With AK13, we obtain for triclinic MnRbO$_{2}$ (space group No. 2) (remark: not the ground state) a max. atomic spin moment m$_{s}$ of 3.747 μ_B.
Calculations on a neutral I-on-Pd antisite in rubidium hexaiodopalladate (space group I4/m) (supercell of 36 atoms) with HSE03 yield a max. atomic spin moment m$_{s}$ of 0.209 μ_B.
With DFT (r2SCAN), we obtain for a (001) slab of alpha-TeVO$_{4}$ (space group No. 14) (t$_{film}$ = 18.1 Å) a max. atomic spin moment m$_{s}$ of 0.848 μ_B.
With r2SCAN+rVV10, we obtain for trigonal MnSrCs$_{2}$Br$_{6}$ (space group No. 164) a max. atomic spin moment m$_{s}$ of 4.607 μ_B.
With HSEsol, we obtain for a thin film exposing the (001) face of manganese dioxide (thickness ≈ 10 Å) (remark: not the ground state) a max. atomic spin moment m$_{s}$ of 2.775 μ_B.
Calculations on orthorhombic Mn$_{3}$Cs$_{2}$Se$_{4}$ (space group No. 72) with DFT (LDA) (remark: not the ground state) yield a max. atomic spin moment m$_{s}$ of 4.744 μ_B.
Calculations on rhombohedral AgUBa$_{3}$S$_{6}$ (space group No. 167) with HLE16 yield a max. atomic spin moment m$_{s}$ of 1.941 μ_B.
With hybrid DFT (HSE06), we obtain for rhombohedral MnSrF$_{6}$ (space group No. 166) a max. atomic spin moment m$_{s}$ of 2.650 μ_B.